First-principles data

r2SCANh predicts that Co3Mg4O32P8SnSr4 in P1, No. 1 has a mean atomic volume of 12.0 Å3/atom.
r2SCAN meta-GGA gives Ca7RhSc16Se32 in C2/m, No. 12 a mean atomic volume of 25.0 Å3/atom.
r2SCAN meta-GGA predicts that F_i in N4Sc2Zr3 in P-3m1, No. 164 (remark: with one N atom pushed out of its site, with the framework broken) has a binding energy for single-F insertion of 4.66 eV.
r2SCAN meta-GGA gives the (001) surface plane of GaGe3Pd4 in Pm, No. 6 a surface energy of 1.34 J/m².
r2SCAN meta-GGA gives Ca3GeO9Si2 in C2/c, No. 15 a shear modulus of elasticity of 47 GPa and an elastic modulus of 119 GPa.
HSE06 hybrid DFT predicts that WBe8Ge7As16 in I-4 has a computed bandgap energy of 0.88 eV.
HSE06 hybrid DFT predicts that monoclinic Ga2S3 in Cc has a computed bandgap energy of 2.96 eV. When it is measured, the band gap is 2.8 eV.
r2SCAN meta-GGA predicts that GdNi2Ga in Pmma has a mean atomic volume of 16.3 Å3/atom.
r2SCAN+rVV10 predicts that Mg4PdY in Cmcm, No. 63 has a magnetic moment of 0.00 μB/atom.
r2SCAN meta-GGA gives the (012) surface plane of Au3KSn3 in Pmmn, No. 59 a surface energy of 0.46 J/m².
r2SCAN+U with 3 eV on V predicts that the (010) surface plane of vanadium monoxide in Pmmn, No. 59 (on: cation, u: V 3) has a ΔE_ads(CO) at a metal/metalloid cation site of -0.85 eV, a ΔE_ads(H2O) at a metal/metalloid cation site of -0.67 eV and an E_ads(CO) − E_ads(H2O) on a metal or metalloid ion of -0.18 eV.
r2SCAN meta-GGA gives Ge7Ir3 in Im-3m, No. 229 an incompressibility of 163 GPa.
r2SCAN+rVV10 gives La2ScSi2 in P4/mbm, No. 127 a mean atomic volume of 25.4 Å3/atom.
r2SCAN meta-GGA predicts that the (100) surface plane of Ir2Mo in Pnma, No. 62 has a workfunction of 4.91 eV.
r2SCAN meta-GGA predicts that Cu4Te4Zr in P-43m, No. 215 has a shear modulus of elasticity of 27 GPa and an elastic modulus of 69 GPa.
DFT-LDA predicts that Cu3PtY4 in Pmm2, No. 25 has a mean atomic volume of 20.3 Å3/atom.